Simulation summary

## Y₂Ti₂O₇(111) surface [C2/m, #12], top layer O, then O and Y
r²SCAN results
outer atoms move out from slab middle (O): -0.09 Å

## CdSn0.733Si0.267P2 [I-42d], random alloy
r2SCAN+rVV10 results
mean nearest neighbour distances (Sn–P): 2.51 Å
mean nearest neighbour distances (Si–P): 2.27 Å

## Sr2NiWO6 [I4/m], (101) surface, ending in half a plane of Ni over O, from the bulk band edges
r2SCAN+U results
electron affinity: 1.51 eV

## delafossite CuRhO2 [R-3m], S on O's site, in the growth that favours it most
r2SCAN with HSE06 band edges results
formation energy with Fermi level in mid gap: 1.22 eV